Simulation summary

crystal	symmetry	functional	G$_{H}$ [GPa]	E$_{Hill}$ [GPa]	ν$_{VRH}$	polycrystalline longitudinal sound velocity [km/s]	transverse sound velocity v$_{t}$ of the polycrystalline aggregate [km/s]	θ$_{D}$ from the mean sound velocity [K]
InZrSc$_{2}$	Pmmm	PET-OMat-S (machine-learned potential)	29.76	77.42	0.301	4.439	2.370	276.4